DFT results

HSE06 predicts that BaCuSbSe$_3$ (space group P$\bar{1}$, no. 2) has a computed widest DOS gap near the Fermi level E$_F$ of 1.286 eV and a computed occupied-unoccupied gap of 1.286 eV. SG4 predicts that HgBiAs(11$\bar{2}$0) surface (space group R3m, no. 160) (4.0 Å thin film) (remark: doubtful: it includes the strain energy of another functional's geometry) has a surface energy per unit area of 0.36 J/m2. PBEsol predicts that a thin (10$\bar{1}$0)-oriented layer of Ni$_6$Zn$_2$Ge (about 12 Å thick, orientation given in the ordered crystal's axes, with palladium in place of the outermost nickel) has a mean density of states in a window of roughly ±0.2 eV centred on E$_F$ of 0.718 states/eV per atom. r2SCAN gives rutile-type SiO$_2$(001) surface (9.4 Å thin film) a conduction band minimum below the vacuum level of 3.65 eV. When SiO2 (amorphous) is measured, the electron affinity is 0.9 eV (298 K). LDA gives LaNi$_6$Ge$_4$ (space group P$\bar{6}$m2, no. 187) a mean density of states in a window of roughly ±0.4 eV centred on E$_F$ of 0.603 states/eV per atom. PBEsol gives BaUTe$_4$ (space group C2/m, no. 12) (remark: doubtful: the k-mesh, or the interpolation on it, may be too coarse) a magnetic moment of 0.33 μB per atom. HSE06 gives substitutional Ca on the Rb site (site 2 of 2) in ordered Rb$_{0.8}$K$_{0.2}$H (space group R$\bar{3}$m, no. 166) (1 of 12 replaced) a computed widest DOS gap near the Fermi level E$_F$ of 3.769 eV and a computed occupied-unoccupied gap of 0.000 eV. EAM (force field) gives Ti$_2$FeAl$_3$(10$\bar{1}$0) surface (space group P6$_3$/mmc, no. 194) (4.4 Å thin film) a surface energy per unit area of 1.13 J/m2. r2SCAN gives the (010) surface of KAuSe (space group Cmcm) (16.3 Å film) an ionization potential of 4.58 eV. r2SCAN+D3(BJ) predicts that substitutional As on the Se site (site 3 of 3) in Mg$_2$CdSe$_3$ (space group Cc, no. 9) (x_As = 5.56%) has a total spin moment per cell of 1 Bohr magnetons and a highest spin magnetic moment among all atomic sites of 0.321 Bohr magnetons. r2SCAN+SOC gives Ba$_2$SrMg(110) surface (space group P4/mmm, no. 123) (15.3 Å thin film) (remark: doubtful: the differences between the cells may be largely numerical noise or rounding) a WF of 2.50 eV. rev-vdW-DF2 gives a neutral Cu-on-Pd antisite defect (site 1 of 2) in Pd$_6$CuGa (space group P4/mmm, no. 123) (32-atom supercell, elemental reference states) (remark: doubtful: it includes the strain energy of another functional's geometry) an E$_f$ of -0.01 eV.